Formula	Symmetry	System	Functional	Result
SnRh8Sb2	Immm, no. 71	-	DFT-r2SCAN	unscreened free-carrier plasma energy ħω_p 2.75 eV; minimum Drude plasma frequency over polarization directions 2.45 eV; lowest plasmon energy 17.34 eV; −Re(ε)/Im(ε) at a wavelength of 633 nm 0.37; solar absorptance αs (opaque) 34 %; fraction of daylight transmitted by a 10-nm-thick film 16 %
FeZn7	Fm-3m	-	DFT-r2SCAN	V/N 13.6 Å^3/atom
Tm2SmNa3Se6	C2/m, no. 12	-	r2SCAN+rVV10 shifted to the HSE06 gap	n(589 nm, E ⊥ ab) 2.40; index of refraction for b-polarized light (589 nm) 2.58; refractive index n along [100] at λ = 589 nm 2.58
Al5MnZr	P4/mmm, no. 123	-	r2SCAN with spin–orbit coupling	magnetocrystalline anisotropy constant -0.16 MJ/m³; E_MCA -0.12 meV per magnetic atom
LuK3Sb2O6	P-3m1, no. 164	recoil-free γ-ray resonance absorption by antimony-121	DFT-r2SCAN	Sb Mössbauer isomer shift with respect to InSb 0.65 mm/s; electric quadrupole interaction parameter eQV_zz for antimony 13.88 mm/s; principal component of the electric field gradient at the antimony site -31.7 ×10²¹ V/m²; quadrupole asymmetry parameter for antimony 0.00
Y3Se4	C2/m, no. 12	-	r2SCAN+rVV10	Y 4d partial density of states at the Fermi level per eV per Y atom 0.53; Se 4p partial density of states at the Fermi level per eV per Se atom 0.051
PuInPbCl6	P-31c, no. 163	-	r2SCAN+U	unsigned on-site spin magnetic moment (Pu, w/ SOC) 4.56 μ_B; net spin magnetisation including spin-orbit coupling 4.86 μB per formula unit
C12H2AgCl2N4	P2/c, no. 13	-	r2SCAN+rVV10	imaginary part of the dielectric constant due to interband transitions at 0.5 eV 0.00; imaginary part of the dielectric constant due to interband transitions at 0.75 eV 0.13; imaginary part of the dielectric constant due to interband transitions at 1 eV 5.4; imaginary part of the dielectric constant due to interband transitions at 1.25 eV 13; imaginary part of the dielectric constant due to interband transitions at 1.5 eV 2.7; imaginary part of the dielectric constant due to interband transitions at 2 eV 0.56